{"compound": "Hf5Ge3 contact on SiGe(100)", "method": "r2SCAN with HSE06 band edges", "electron barrier [eV]": 0.55, "hole barrier [eV]": 0.49}
{"compound": "Pm-3m ZrRu(110) on Immm Na2PtO2(001)", "method": "r2SCAN+rVV10 with HSE06 band edges", "remark": "this method failed a lab check: a barrier's change between two metals on one substrate", "electron barrier [eV]": 0.80, "hole barrier [eV]": 2.39}
{"compound": "amorphous La0.7Zr0.3O1.65/ML WS2 gate stack", "method": "r2SCAN with hybrid band edges", "remark": "a learned potential made the glass; this method failed its lab check", "electron barrier [eV]": 3.221, "hole barrier [eV]": 0.154}
{"compound": "Fm-3m Ag(110) contact to Ia-3 Sc2O3(110)", "method": "r2SCAN+rVV10 with HSE06 band edges", "remark": "this method failed a lab check: a barrier's change between two metals on one substrate", "electron barrier [eV]": 2.24, "hole barrier [eV]": 3.45}
{"compound": "amorphous Al0.9La0.1O1.5/ML MoTe2 gate stack", "method": "r2SCAN with hybrid band edges", "remark": "a learned potential made the glass; this method failed its lab check", "electron barrier [eV]": 1.752, "hole barrier [eV]": 3.939}
{"compound": "Cu3Au(111)/KCl(110) (rock salt type) interface", "method": "r2SCAN+rVV10 with HSE06 band edges", "electron barrier [eV]": 3.02}
{"compound": "Ta2AlC on GaN(000-1)", "method": "r2SCAN with HSE06 band edges", "remark": "this method failed its lab check", "electron barrier [eV]": 0.85, "hole barrier [eV]": 2.31}
{"compound": "Fe3Si contact on BAs(001)", "method": "r2SCAN with HSE06 band edges", "remark": "this method failed a lab check: a barrier's change between two contacts on one III–V crystal; this method failed a lab check: a barrier's change between two nitrides or other such compounds on Si or Ge", "electron barrier [eV]": 1.33, "hole barrier [eV]": 0.43}
{"compound": "TaPd3 contact on AlN(0001)", "method": "r2SCAN with HSE06 band edges", "remark": "this method failed its lab check", "electron barrier [eV]": 2.98, "hole barrier [eV]": 2.63}
{"compound": "Mo5Si3 contact on AlAs(110)", "method": "r2SCAN with HSE06 band edges", "remark": "this method failed its lab check", "electron barrier [eV]": 0.79, "hole barrier [eV]": 1.20}
{"compound": "R-3m PtCoO2(01-12) contact to Pn-3m Cu2O(110)", "method": "r2SCAN+rVV10 with HSE06 band edges", "remark": "this method failed a lab check: a barrier's change between two metals on one substrate", "electron barrier [eV]": 1.11, "hole barrier [eV]": 0.84}
{"compound": "CoSi2(111)/ML ZrS3", "method": "r2SCAN+rVV10 with HSE06 band edges", "remark": "this method failed a lab check: a barrier's change between two contacts, against spectra", "electron barrier [eV]": 0.382, "hole barrier [eV]": 1.642}
{"compound": "Pt(001)/BaO-terminated BaSnO3(001) (cubic perovskite type) interface", "method": "r2SCAN+rVV10 with HSE06 band edges", "electron barrier [eV]": 0.53}
{"compound": "P213 CoSi(110) contact to Fd-3m C(110)", "method": "r2SCAN+rVV10 with HSE06 band edges", "remark": "this method failed a lab check: a barrier's change between two metals on one substrate", "electron barrier [eV]": 4.28, "hole barrier [eV]": 1.03}
{"compound": "Nb3Ga contact on InP(110)", "method": "r2SCAN with HSE06 band edges", "remark": "this method failed its lab check", "electron barrier [eV]": -0.02, "hole barrier [eV]": 1.36}
{"compound": "Ni(111)/Li2SiO3(100) (lithium metasilicate type) interface", "method": "r2SCAN+rVV10 with HSE06 band edges", "electron barrier [eV]": 3.58}
{"compound": "TaNi2Ga contact on 4H-SiC(0001)", "method": "r2SCAN with HSE06 band edges", "remark": "this method failed its lab check", "electron barrier [eV]": 0.92, "hole barrier [eV]": 2.22}
{"compound": "Fm-3m Pt(110) contact to P42/mnm MnF2(100)", "method": "r2SCAN+rVV10 with HSE06 band edges", "remark": "this method failed a lab check: a barrier's change between two metals on one substrate", "electron barrier [eV]": 3.14, "hole barrier [eV]": 1.68}
{"compound": "Fm-3m Rh(100) contact to Fm-3m MgS(100)", "method": "r2SCAN+rVV10 with HSE06 band edges", "remark": "this method failed a lab check: a barrier's change between two metals on one substrate", "electron barrier [eV]": 0.95, "hole barrier [eV]": 2.88}
{"compound": "the interface of Ti5Si3(0001) on Si(111)", "method": "HSE06", "remark": "an idealized interface; the same calculation in r2SCAN failed its lab check", "electron barrier [eV]": 0.67, "hole barrier [eV]": 0.49}
{"compound": "Pnma PtSi(011) on I4/mmm BaO2(110)", "method": "r2SCAN+rVV10 with HSE06 band edges", "remark": "this method failed a lab check: a barrier's change between two metals on one substrate", "electron barrier [eV]": 1.20, "hole barrier [eV]": 2.66}
{"compound": "TiN(001)/SnO2(110) (rutile type) interface", "method": "r2SCAN+rVV10 with HSE06 band edges", "electron barrier [eV]": -0.87}
{"compound": "P63/mmc Co(0001) contact to Pnma SrCO3(100)", "method": "r2SCAN+rVV10 with HSE06 band edges", "remark": "this method failed a lab check: a barrier's change between two metals on one substrate", "electron barrier [eV]": 2.71, "hole barrier [eV]": 3.70}
{"compound": "Fm-3m ZrN(100) on Pca21 HfO2(100)", "method": "r2SCAN+rVV10 with HSE06 band edges", "remark": "this method failed a lab check: a barrier's change between two metals on one substrate", "electron barrier [eV]": 1.19, "hole barrier [eV]": 4.86}
{"compound": "P63/mmc Mo2GaC(0001) contact to P21/c La2Si2O7(001)", "method": "r2SCAN+rVV10 with HSE06 band edges", "remark": "this method failed a lab check: a barrier's change between two metals on one substrate", "electron barrier [eV]": 2.87, "hole barrier [eV]": 4.08}
{"compound": "amorphous ZrO2/SiGe gate stack", "method": "r2SCAN with hybrid band edges", "remark": "a learned potential made the glass; this method failed its lab check", "electron barrier [eV]": 1.451, "hole barrier [eV]": 3.116}
{"compound": "Rh3Te2 contact on 4H-SiC(000-1)", "method": "r2SCAN with HSE06 band edges", "remark": "this method failed its lab check", "electron barrier [eV]": 1.20, "hole barrier [eV]": 1.93}
{"compound": "Fe(110) on HfO2(001) (baddeleyite structure)", "method": "r2SCAN+rVV10 with HSE06 band edges", "electron barrier [eV]": 1.65}
{"compound": "V3Pd contact on diamond(100)", "method": "r2SCAN with HSE06 band edges", "remark": "this method failed its lab check", "electron barrier [eV]": 3.74, "hole barrier [eV]": 1.56}
{"compound": "YAs contact on Si(110)", "method": "r2SCAN with HSE06 band edges", "remark": "this method failed its lab check", "electron barrier [eV]": 0.45, "hole barrier [eV]": 0.67}
{"compound": "P-3m1 NiTe2(0001) contact to R-3 CrCl3(0001)", "method": "r2SCAN+rVV10 with HSE06 band edges", "remark": "this method failed a lab check: a barrier's change between two metals on one substrate", "electron barrier [eV]": 0.65, "hole barrier [eV]": 3.26}
{"compound": "P63/mmc Nb2GaC(10-10) contact to Fm-3m SrTe(100)", "method": "r2SCAN+rVV10 with HSE06 band edges", "remark": "this method failed a lab check: a barrier's change between two metals on one substrate", "electron barrier [eV]": 0.74, "hole barrier [eV]": 1.46}